Calculated properties

When In<sub>3</sub>GaN<sub>4</sub> [R-3m] is calculated with TASK, the calculated energy band gap is 1.24 eV.
We ran PET-OMAD-S (machine-learned potential) on CaCdC2N4 [R-3m] (1 + 1 superlattice) and found that its shear modulus (VRH average) is 19.24 GPa, its E<sub>Hill</sub> is 53.54 GPa, its C<sub>11</sub> is 104.3 GPa, its C<sub>12</sub> is 48.81 GPa, its C<sub>13</sub> is 65.50 GPa and its C<sub>33</sub> is 224.0 GPa.
When Y2HfN3 [C2/m] is calculated with r2SCAN meta-GGA, the density of electronic states g(E) within roughly 0.4 eV on either side of the Fermi level is 0.177 states/eV per atom.
We ran HSEsol+SOC on BaCaIr<sub>2</sub>Ge<sub>6</sub> [Amm2] and found that its density of electronic states g(E) within roughly 0.2 eV on either side of the Fermi level is 0.306 states/eV per atom.
When AlGa<sub>3</sub>P<sub>3</sub>Sb [P3m1] is calculated with SCAN+rVV10 (remark: doubtful: it includes the strain energy of another functional's geometry), the formation energy per atom is -0.37 eV/atom.
When FeGa<sub>2</sub>Te<sub>4</sub> [P-42m] (-3.6% uniaxial strain along [001]) is calculated with r2SCAN meta-GGA (remark: not the ground state), the max. atomic spin moment m<sub>s</sub> is 3.395 Bohr magnetons.
When MgHg<sub>2</sub>Se<sub>2</sub>Te [Cmc2<sub>1</sub>] is calculated with DFT-LDA (remark: doubtful: it includes the strain energy of another functional's geometry), the formation energy per atom is -0.47 eV/atom.
When LaCu<sub>2</sub>Ga<sub>3</sub> [P6/mmm] (+1.6% biaxial strain in the (10-10) plane) is calculated with r²SCAN+SOC, the volume per atom is 17.6 A^3/atom.